r2SCAN+D3(BJ) predicts that a neutral O interstitial in ordered Hf₀.₅Zr₀.₅S₀.₅Se₁.₅ (No. 156) (48-atom simulation cell) has a maximum change in position of a host atom of 0.956 Å.
HSE06 hybrid DFT gives a neutral O interstitial in RbLiSiF₆ (No. 149) (27-atom simulation cell) a maximum change in position of a host atom of 1.020 Å.
r2SCAN meta-GGA gives a neutral C interstitial in Mg₃Ni₂Ga (No. 227) (24-atom simulation cell) a maximum change in position of a host atom of 0.051 Å.
r2SCAN meta-GGA predicts that a neutral Zn antisite on the Sr site (12-fold site) in SrCa₃Zn (No. 8) (30-atom simulation cell) has a maximum change in position of a host atom of 0.564 Å.
r2SCAN meta-GGA predicts that a neutral In vacancy (next to 12 Ag) in Ag₁₀In₃SnSb₂ (No. 6) (32-atom simulation cell) has a maximum change in position of a host atom of 2.614 Å.
r2SCAN meta-GGA predicts that a neutral He interstitial in ZrWGe (No. 62) (24-atom simulation cell) has a maximum change in position of a host atom of 0.177 Å.
r2SCAN meta-GGA predicts that a neutral F interstitial in Cd4Hg2S5Te (C222) (24-atom cell) has a maximum change in position of a host atom of 0.182 Å.
r2SCAN meta-GGA predicts that a neutral H interstitial in iron phosphate (No. 2) (36-atom simulation cell) has a maximum change in position of a host atom of 0.197 Å.
r2SCAN meta-GGA gives a neutral Ni self-interstitial in LaPtNiAl (No. 160) (32-atom simulation cell) a maximum change in position of a host atom of 0.331 Å.
HSE06 hybrid DFT predicts that a neutral Ti self-interstitial in ordered Hf₀.₇₅Ti₀.₂₅O₂ (No. 215) (24-atom simulation cell) has a maximum change in position of a host atom of 0.107 Å.
r2SCAN meta-GGA predicts that a neutral Ge self-interstitial in BaMg₄Ge₂Si (No. 123) (32-atom simulation cell) has a maximum change in position of a host atom of 3.555 Å.
r2SCAN meta-GGA predicts that a neutral F interstitial in Cd₃HgZn₃S₇ (No. 160) (42-atom simulation cell) has a maximum change in position of a host atom of 0.232 Å.
r2SCAN meta-GGA gives a neutral O vacancy (site 3 of 3) in Ba₂LaRuO₆ (No. 2) (30-atom simulation cell) (remark: not the ground state) a maximum change in position of a host atom of 0.473 Å.
HSE06 hybrid DFT gives a neutral Xe interstitial in KMgAgS2 (P2/c) (40-atom cell) a maximum change in position of a host atom of 3.062 Å.
DFT (PBEsol) gives a neutral O interstitial in Pb4Sn3Te7 (P-1) (28-atom cell) a maximum change in position of a host atom of 0.588 Å.
r2SCAN meta-GGA gives a neutral O self-interstitial in LaY₂InO (No. 123) (30-atom simulation cell) a maximum change in position of a host atom of 0.315 Å.
r2SCAN meta-GGA predicts that a neutral He interstitial in Ba₅Ag₃ (No. 69) (32-atom simulation cell) has a maximum change in position of a host atom of 0.105 Å.
r2SCAN meta-GGA gives a neutral Ba self-interstitial in BaNbAs (No. 129) (48-atom simulation cell) a maximum change in position of a host atom of 0.302 Å.
r2SCAN meta-GGA predicts that a neutral N self-interstitial in HfZr₂MoN₄ (No. 156) (32-atom simulation cell) has a maximum change in position of a host atom of 0.606 Å.
r2SCAN meta-GGA gives a neutral C interstitial in ordered W₀.₇₅Mo₀.₂₅ (No. 123) (32-atom simulation cell) a maximum change in position of a host atom of 0.352 Å.
r2SCAN meta-GGA predicts that a neutral Au interstitial in Au12AgZn3 (P4/mmm) (32-atom cell) (remark: doubtful: a label or description may not fit the structure that was computed) has a maximum change in position of a host atom of 2.151 Å.
r2SCAN meta-GGA predicts that a neutral C interstitial in Ti₃Pd₂Al₂ (No. 166) (28-atom simulation cell) has a maximum change in position of a host atom of 0.399 Å.
r2SCAN meta-GGA predicts that a neutral O vacancy (site 5 of 8) in CaLa₃Fe₄O₁₂ (No. 6) (40-atom simulation cell) has a maximum change in position of a host atom of 0.198 Å.
DFT (PBEsol) predicts that a neutral O vacancy (4-fold site) in double perovskite Ba₂EuNbO₆ (No. 87) (30-atom simulation cell) has a maximum change in position of a host atom of 0.609 Å.